Computed values

1. HfO2 (Pca21), Ti on Hf's site next to Zr on Hf's site, charge +1, spin 1/2, about C1 symmetry: HSE06 (remark: a lower, rearranged state exists; the electron may be partly the host's own) net spin on all the Hf atoms -0.02 electrons, net spin on all the O atoms 1.06 electrons, net spin on all the Ti atoms -0.04 electrons, net spin on all the Zr atoms 0.00 electrons